Computed values

formula & space group & system & functional & remark & result \\
\hline
Cs4CdAs2 & R-3m & - & LDA & - & hole effective mass m_h* harmonically averaged over directions 0.952 m0 \\
LaAuO2 & Pnnm & - & PBEsol & doubtful & hole effective mass m_h* harmonically averaged over directions 0.968 m0 \\
YGaI2Cl2 & P-1 & +2% equibiaxial strain in (001), other strain components zero & r2SCAN+rVV10 & - & hole effective mass m_h* harmonically averaged over directions 0.789 m0; strain energy per atom 2.504 meV/atom; average of the two in-plane principal stresses (tension taken as positive) 0.534 GPa \\
C4H8N10O8 & P-1 & at 6 GPa & r2SCAN+rVV10 & - & hole effective mass m_h* harmonically averaged over directions 2.960 m0 \\
Cs2BaPb2Te4 & C2/m & under +2.4% shear between [001] and [010] & PBEsol & - & hole effective mass m_h* harmonically averaged over directions 0.992 m0; strain energy per atom 0.497 meV/atom; shear component of the stress tensor 0.166 GPa \\
ordered In0.2Al0.8As0.8Sb0.2 & I-4m2 & +2.4% (001) biaxial strain & TASK & - & hole effective mass m_h* harmonically averaged over directions 0.262 m0 \\
ordered Cs0.5Rb1.5PBr5 & Pmm2 & at 1.5 GPa & optB88-vdW & - & hole effective mass m_h* harmonically averaged over directions 1.565 m0 \\
YCoZn4 & F-43m & - & r2SCAN+rVV10 & doubtful: the gap is so narrow that the bands may be inverted & hole effective mass m_h* harmonically averaged over directions 0.205 m0 \\
ordered AgGaS1.5Te0.25Se0.25 & P1 & - & r²SCAN & - & hole effective mass m_h* harmonically averaged over directions 0.435 m0 \\
Li2MnSnSe4 & I-4 & - & r²SCAN & doubtful & hole effective mass m_h* harmonically averaged over directions 0.850 m0 \\
InGa4AsPSb3 & P1 & - & MGGAC & - & hole effective mass m_h* harmonically averaged over directions 0.180 m0 \\
C18H12F4 & P-1 & +2% strain along [010], no Poisson relaxation & r2SCAN+D3(BJ) & doubtful & hole effective mass m_h* harmonically averaged over directions 0.607 m0 \\
BeZnSe2 & Cm & - & r²SCAN & - & hole effective mass m_h* harmonically averaged over directions 0.377 m0 \\
RbCNS & Pbcm & - & LDA & doubtful & hole effective mass m_h* harmonically averaged over directions 1.387 m0 \\
ordered AgAl0.5Ga0.5S0.5Te1.5 & P1 & - & r²SCAN & - & hole effective mass m_h* harmonically averaged over directions 0.294 m0 \\
barium hexafluoroplumbate (BaPbF6) & R-3 & - & MN15-L & doubtful & hole effective mass m_h* harmonically averaged over directions 2.685 m0 \\
CsMg4Bi3 & P4/mmm & - & LAK & - & hole effective mass m_h* harmonically averaged over directions 0.214 m0 \\
CsK2Cu3C6 & C2/m & - & PBEsol & - & hole effective mass m_h* harmonically averaged over directions 1.005 m0 \\
lead hexafluorozirconate (PbZrF6) & Cmme & - & HLE16 & doubtful & hole effective mass m_h* harmonically averaged over directions 1.137 m0 \\
KAgCrO4 & I-4 & - & r²SCAN & doubtful: it relaxed to a cell whose proportions differ from the given one's by over 8% & hole effective mass m_h* harmonically averaged over directions 4.151 m0 \\
ordered PbCd0.5Zn0.5OS & P3m1 & - & TASK & doubtful & hole effective mass m_h* harmonically averaged over directions 0.750 m0 \\
RbIBr & Cm & - & HSE06 & doubtful & hole effective mass m_h* harmonically averaged over directions 0.300 m0 \\
SiO2 & Cc & +1.5% biaxial strain in the (001) plane, other dimensions held & PBEsol & doubtful & hole effective mass m_h* harmonically averaged over directions 2.316 m0 \\
NaO & P63/mmc & - & GLLB-SC & doubtful & hole effective mass m_h* harmonically averaged over directions 3.397 m0 \\